First-principles data

beta-gallia (C2/m), C-for-O substitution next to a vacant O site, charge 0, on the Ga site with 4 O at 1.84 to 1.87 Å, the O site with 3 Ga at 1.84 to 1.94 Å and the O site with 4 Ga at 1.87 to 2.07 Å by DFT-r2SCAN (remark: such values missed their lab check, which had only other elements) -> initial-state Ga 2p core-level binding energy shift relative to the pristine crystal for an atom 2.3 Å from the defect center 0.89 eV, initial-state contribution to the Ga 2p XPS binding-energy shift from the pristine crystal, averaged over 2 atoms 2.5 Å from the defect centre -0.23 eV, initial-state Ga 2p core-level binding energy shift relative to the pristine crystal for an atom 4.2 Å from the defect center -0.52 eV, initial-state Ga 2p core-level binding energy shift relative to the pristine crystal for an atom 4.5 Å from the defect center -0.53 eV, initial-state Ga 2p core-level binding energy shift relative to the pristine crystal for an atom 5.0 Å from the defect center 0.54 eV